First-principles data

[rev-vdW-DF2] Rh(CH3NC(CH3)NCH2)(CO)2 adsorbed on Rh(111) precovered with 23.5 B per nm², 1.57 nm² cell (remark: the surface itself rearranges; the layer rearranges into a lower form than its reference; an adsorbed state may be short-lived; the search may have missed a lower arrangement of the layer): longest Rh-C bond length within the adsorbate = 1.94 Å, C-O bond length within the adsorbate = 1.15 Å